Computed values

compound & space group & system & theory & remark & result \\
\hline
TiCu4ZnAl2 & P4/mmm & neutral Al-on-Zn antisite, 32-atom cell & PBEsol & - & mean density of states in a window of roughly ±0.4 eV centred on E$_F$ 0.389 states/eV per atom \\
Sc2Sn3Bi & I41/amd & neutral Sc interstitial, 24-atom cell, from the pure elements & r2SCAN+SOC & doubtful: it includes the strain energy of another functional's geometry & defect formation energy 1.9 eV \\
Zr3Se2 & I4/mmm & (100) surface, 5.5 Å film & PET-MAD-S 1.6 (machine-learned potential) & - & specific surface energy 1.6 J m⁻² \\
Rb2HfF6 & P-3m1 & Ca substituting for Rb, 1 in 6 & PBEsol & doubtful & total spin magnetic moment of the cell 0.924 μ_B \\